LiLuPdSn [F-43m, cubic], on the lattice of LiLuNiSn
functional: DFT (r2SCAN)
lowest optical phonon at the zone centre (negative if imaginary): 158.5 cm⁻¹

Ti₄RhPd [P4/mmm, tetragonal]
functional: hybrid DFT (HSE06)
lowest optical phonon at the zone centre (negative if imaginary): 101.1 cm⁻¹

Ti₂V₃Mn [R-3m, rhombohedral]
functional: HISS
lowest optical phonon at the zone centre (negative if imaginary): 177.1 cm⁻¹

Hf₃NbN₄ [Pmm2, orthorhombic]
functional: DFT (PBEsol)
lowest optical phonon at the zone centre (negative if imaginary): 102.7 cm⁻¹
electron-phonon coupling constant λ: 0.670
electrons' mean free path at 300 K: 2.630 nm

WZnAl2 [I-4m2], -2% biaxial strain in the (001) plane
functional: SOGGA
lowest optical phonon at the zone centre (negative if imaginary): 138.4 cm⁻¹

ScCoZn [Imma, orthorhombic]
functional: PET-OMat-S (machine-learned potential)
lowest optical phonon at the zone centre (negative if imaginary): 42.15 cm⁻¹

gamma TiAl
functional: GAM
lowest optical phonon at the zone centre (negative if imaginary): 296.8 cm⁻¹

Zr₂AgGa [Fm-3m, cubic]
functional: DFT (PBEsol)
lowest optical phonon at the zone centre (negative if imaginary): 109.8 cm⁻¹

InGa₂N₂As [P3m1, trigonal], at 10 GPa
functional: PET-OMat-S (machine-learned potential)
lowest optical phonon at the zone centre (negative if imaginary): 50.24 cm⁻¹

TlScF₆ [R-3, rhombohedral], +1.2% uniaxial strain along [0001]
functional: DFT (r2SCAN)
lowest optical phonon at the zone centre (negative if imaginary): 104.4 cm⁻¹
mean electronic relative permittivity: 2.456
long-wavelength refractive index (mean over directions): 1.567
birefringence (extraordinary less ordinary index): 0.037

CsHO [Cmc2₁, orthorhombic], +3% biaxial strain in the (001) plane
functional: r²SCAN+D3(BJ)
lowest optical phonon at the zone centre (negative if imaginary): 48.94 cm⁻¹
mean electronic relative permittivity: 2.763
long-wavelength refractive index (mean over directions): 1.662

Ti₂CuAl [Amm2, orthorhombic]
functional: PET-OMAD-S (machine-learned potential)
lowest optical phonon at the zone centre (negative if imaginary): 142.4 cm⁻¹

hexagonal MoTe₂
functional: rVV10
lowest optical phonon at the zone centre (negative if imaginary): 23.42 cm⁻¹

SrAg₂Al [R-3m, rhombohedral]
functional: optB88-vdW
lowest optical phonon at the zone centre (negative if imaginary): 85.44 cm⁻¹

LuZrF6 [Fm-3m]
functional: SevenNet-0 (machine-learned potential)
lowest optical phonon at the zone centre (negative if imaginary): 28.71 cm⁻¹

CoSc₃N [Pm-3m, cubic]
functional: hybrid DFT (HSE06)
lowest optical phonon at the zone centre (negative if imaginary): 144.8 cm⁻¹

HfZr₄Se₁₀ [P-3m1, trigonal], +1% uniaxial strain along [11-20]
functional: r²SCAN+rVV10
lowest optical phonon at the zone centre (negative if imaginary): 13.52 cm⁻¹

InAl₂PAs₂ [I-4m2, tetragonal], at 3 GPa
functional: DFT (PBEsol)
lowest optical phonon at the zone centre (negative if imaginary): 57.59 cm⁻¹
mean lattice thermal conductivity at 300 K: 15.24 W/(m K)
lattice thermal conductivity across the c axis at 300 K: 17.84 W/(m K)
mean lattice thermal conductivity at 300 K with a single isotope of each element: 15.26 W/(m K)

Mg₂ZnPb₃Se₃Te₃ [P31m, trigonal]
functional: DFT (r2SCAN)
lowest optical phonon at the zone centre (negative if imaginary): 38.28 cm⁻¹

LaPtCu₄ [P-6m2, hexagonal]
functional: DFT (PBEsol)
lowest optical phonon at the zone centre (negative if imaginary): 58.93 cm⁻¹
resistivity from phonons at 300 K (in the basal plane): 26.94 μΩ cm
resistivity from phonons at 300 K (along c): 11.29 μΩ cm
electron-phonon coupling constant λ: 0.263
electrons' mean free path at 300 K: 8.352 nm

TlTeH [P-1, triclinic], -0.8% biaxial strain in the (100) plane
functional: rVV10
lowest optical phonon at the zone centre (negative if imaginary): 20.39 cm⁻¹

In₃PSb₂ [Imm2, orthorhombic]
functional: PET-OMat-S (machine-learned potential)
lowest optical phonon at the zone centre (negative if imaginary): 42.48 cm⁻¹
mean lattice thermal conductivity at 300 K: 8.730 W/(m K)
mean lattice thermal conductivity at 300 K with a single isotope of each element: 8.763 W/(m K)

MnPd₂Ga [Fm-3m, cubic]
functional: hybrid DFT (HSE06)
lowest optical phonon at the zone centre (negative if imaginary): 115.0 cm⁻¹

LuScIn₂N₄ [R-3m, rhombohedral]
functional: DFT (PBEsol)
lowest optical phonon at the zone centre (negative if imaginary): 74.23 cm⁻¹
mean electronic relative permittivity: 9.065
mean lattice thermal conductivity at 300 K: 8.371 W/(m K)
lattice thermal conductivity across the c axis at 300 K: 9.560 W/(m K)
lattice thermal conductivity along the c axis at 300 K: 5.994 W/(m K)
mean lattice thermal conductivity at 300 K with a single isotope of each element: 8.380 W/(m K)